Simulation summary

LiYbAlF6 (P-31c) was studied in r²SCAN+SOC (remark: The undoped crystal's own electrons and holes change the coefficient by 10 μV/K or more up to 10²¹ per cm³ at 300 K, up to 10²¹ at 600 K and up to 10²¹ at 900 K, and the second set's often at heavier doping and lower temperature too. Those values, of which some even have their sign reversed, hang on the overlap, and on giving electrons and holes the same relaxation time. r2SCAN can close a real gap. HSE06 gives these bands a gap of 2.28 eV; The holes are so heavy that they may hop rather than move in bands, which the calculation assumes), where its undoped carriers of each sign (300 K) equals 3.9e+20 per cm³, its undoped carriers of each sign (600 K) equals 6.1e+20 per cm³ and its undoped carriers of each sign (900 K) equals 8.5e+20 per cm³.
MgHfN2 (R-3m) was studied in r²SCAN+SOC, where its undoped carriers of each sign (900 K) equals 9.6e+15 per cm³.
Within r²SCAN+SOC, orthorhombic SrTa2N4 (Cmcm, orthorhombic) (remark: The undoped crystal's own electrons and holes change the coefficient by 10 μV/K or more up to 10¹⁸ per cm³ at 600 K and up to 10¹⁹ at 900 K, and the second set's often at heavier doping and lower temperature too. Those values, of which some even have their sign reversed, hang on the gap, and on giving electrons and holes the same relaxation time. r2SCAN usually makes a gap too narrow. HSE06 gives these bands a gap of 1.15 eV) is found to have a undoped carriers of each sign (300 K) of 1.4e+14 per cm³, a undoped carriers of each sign (600 K) of 2.4e+17 per cm³ and a undoped carriers of each sign (900 K) of 3.7e+18 per cm³.
tetragonal Ca2MgBiN (P4/mmm, tetragonal) was studied in HSE06+SOC, where its undoped carriers of each sign (300 K) equals 1.6e+19 per cm³, its undoped carriers of each sign (600 K) equals 2.4e+19 per cm³ and its undoped carriers of each sign (900 K) equals 3.7e+19 per cm³.